According to ωB97M-V/SMD//B3LYP-D4, Ga-P bond breaking by H2O in the water-solvated Ga(OH)2(H2O)-PH2 cluster model of GaP (model with 6 extra explicit waters, bond hydrolysis in pure water) (remark: this method missed its lab check; the metal has fewer neighbors than in many solids, so may react far more easily than its film; the metal may hold too few waters; ωB97M-V's barriers on metals are below measured ones) has an effective activation Gibbs energy at 25 °C (maximum rise above the lowest preceding minimum, reactants included) of 67.7 kJ/mol and a base-10 logarithm of the per-bond Eyring rate (s⁻¹) in neat water at 25 °C of 0.9.
At the ωB97M-V/SMD//B3LYP-D4 level, the reaction GeH(GeH3)2-GeH3 + H2O (Ge-Ge cleavage, aqueous, Ge cluster model) (microsolvated by 3 additional waters, in pure water, direct adduct-free channel) (remark: this method missed its lab check; in ωB97M-V/SMD it lies below a neighboring minimum, so is no barrier from that side) shows a ΔG‡(TS2, H transfer) measured from the separated reactants at 25 °C of 159.2 kJ/mol and a Gibbs free energy of TS3 (H transfer) relative to the separated reactants at 25 °C of 153.4 kJ/mol.
According to DFT-HSE06, a C_O-N_O pair in β-Ga2O3 in C2/m (lowest-energy configuration for each charge state) (remark: not checked against measurements) has an algebraically smallest eigenvalue of Pij, the elastic dipole tensor, in the +3 charge state with EF at the valence-band edge (positive if the crystal expands) of 2.9 eV, a middle principal elastic dipole moment at charge +3, Fermi level at VBM (sign convention: positive expands the crystal) of 15.4 eV and a highest elastic dipole principal value for the defect with charge +3, Fermi level at the top of the valence band (expansion positive) of 20.7 eV.
According to RPBE//rev-vdW-DF2, the reaction Co(Me-amd)2(g) + 2/3 Si3H8(g) → CoSi2(s) + 2 CH3NC(CH3)NCH2(g) + 11/3 H2(g) (Me-amd: N,N'-dimethylacetamidinate) (remark: this method missed its lab check, putting depositions too far uphill) has a reaction energy (electronic) of -0.07 eV, a reaction Gibbs energy at 200 °C with all gaseous species at partial pressures of 1 bar of -2.58 eV, a reaction Gibbs energy at 300 °C with all gaseous species at partial pressures of 1 bar of -3.01 eV and a reaction Gibbs energy at 400 °C with all gaseous species at partial pressures of 1 bar of -3.45 eV.
According to harmonic transition-state theory on rev-vdW-DF2, the reaction of adsorbed TiF4 with adsorbed H to give adsorbed TiF3 and adsorbed HF on Al-terminated γ-TiAl(110) (remark: this method missed its lab check on barriers) has a log10 of the forward rate coefficient in s⁻¹ per surface site at 200 °C, for unit coverages of the reactants of -14.1, a log10 of the forward rate coefficient in s⁻¹ per surface site at 300 °C, for unit coverages of the reactants of -9.2, a log10 of the forward rate coefficient in s⁻¹ per surface site at 400 °C, for unit coverages of the reactants of -5.8 and a log10 of the site-normalized backward rate constant in s⁻¹ at unit coverages, 300 °C of 11.7.
At the scalar-relativistic MP2 level, an isolated pair of neutral Se and Pt atoms (lowest electronic state found, classical scattering by the repulsive part of the potential, by centre-of-mass energy) (remark: not checked against measurements) shows an elastic momentum-transfer cross section Qm at 100 eV of 4.74 Å², an elastic momentum-transfer cross section Qm at 300 eV of 3.17 Å², an elastic momentum-transfer cross section Qm at 1000 eV of 1.81 Å² and an elastic momentum-transfer cross section Qm at 3000 eV of 0.999 Å².
According to DFT-r2SCAN, a Zn atom (bonded to 4 O and 1 H; to 5 O without the defect; 1.98 Å from the defect) at an O vacancy holding one H (charge -1; as H on metal; the missing O was bonded to 1 In and 2 Zn; nearest metals Zn at 1.8 Å, Zn at 2.0 Å, In at 2.2 Å, In at 3.2 Å and Zn at 3.3 Å) in amorphous InZnO_x (In/Zn = 1/2) (remark: such values missed their lab check; a learned potential made the glass; it may ionize in a larger cell; metals trap two of the electrons, and in HSE06 such forms are almost never as stable as charge +1) has a ⁶⁷Zn C_Q of -10.0 MHz and a quadrupolar asymmetry parameter ηQ of 0.36.
At the DFT (LDA) level, (Ga, P) co-doped rutile TiO2 with 1 Ga and 1 P on Ti sites in 8 formula units (lowest in energy of the arrangements tried, relaxed to σij = 0, P1 space group, indexed on the ideal rutile cell with a ≤ b) (remark: not checked against measurements; functionals give different space groups; undoped rutile TiO2 comes out much too soft; includes local shifts around the defects) shows an avg. Ti polar shift ∥ a of 0.023 Å, an avg. Ti polar shift ∥ b of 0.010 Å and an average polar displacement of Ti along c of 0.026 Å.
At the a collision-limit estimate on r²SCAN-D4//PBE0-D3(BJ) level, the gas-phase reaction GeMeF3 → GeF3 + Me (remark: not checked against measurements) shows a common logarithm of an upper bound on the high-pressure-limit rate constant in s⁻¹ at 200 °C of -18.4, a common logarithm of an upper bound on the high-pressure-limit rate constant in s⁻¹ at 300 °C of -12.0 and a common logarithm of an upper bound on the high-pressure-limit rate constant in s⁻¹ at 400 °C of -7.5.
According to DFT-r2SCAN, the P42/nmc tetragonal modification of ZrO2 (epitaxially strained to the (011) plane of the polar phase at -1% biaxial strain, in its own lowest-energy orientation) (remark: not checked against measurements) has a shortest pseudocubic lattice parameter of 5.081 Å, an intermediate pseudocubic lattice constant of 5.081 Å and a longest edge of the pseudocubic cell of 5.233 Å.
At the B3LYP-D4/C-PCM level, the third transition state in the aqueous cleavage of the Si-O bond of Si(OH)3-OH by HF2⁻ with NH4⁺ (3 further explicit waters, etchant at 1 mol/L, its parts already together, associative path; at this point: Si-O breaks) shows a d(Si–O) for the bond to the leaving group of 2.271 Å and an abs(ν_imag) of 146 cm⁻¹.
At the optB88-vdW//rev-vdW-DF2 level, the reaction SiHBr3* → SiBr3* + H* on Si-terminated NbSi2(10-12) (remark: the same calculation in rev-vdW-DF2 missed its lab check; no saddle was found on the path) shows a barrier along the proposed path, relative to the adsorbed reactant of 0.02 eV and an energy of the highest point on the proposed path relative to the gas-phase reactant of -0.54 eV.
According to rev-vdW-DF2, the surface reaction HCl(ads) → Cl(ads) + H(ads) on Si-terminated Mo3Si(110) (remark: this method missed its lab check; the saddle is mainly another motion than the bond's breaking) has an activation barrier relative to the adsorbed reactant of 0.06 eV and an apparent activation energy relative to the gas-phase reactant of -0.23 eV.
At the r²SCAN+rVV10//rev-vdW-DF2 level, the reaction AlH2Br* → AlH2* + Br* on Mo(110) (remark: this method puts whole depositions too far uphill) shows a ΔE_rxn (species adsorbed separately) of -0.41 eV.
At the B2GP-PLYP-D3(BJ)//ωB97X-D3(BJ) level, the gas-phase dissociation ICN → CN + I (parent molecule: cyanogen iodide) (remark: not checked against measurements) shows a bond dissociation energy D_0 of 3.45 eV.
According to DFT-r2SCAN, an Au_i center in monoclinic HfO2 (total magnetic moment 1 μB for q = +2 and 0 μB for q = +1) (remark: one charge is never the lowest (negative U); the host also self-traps holes; such energies were too low in their lab check) has a vertical optical ionization energy, hole to the valence band, initial charge state +2 of 3.05 eV.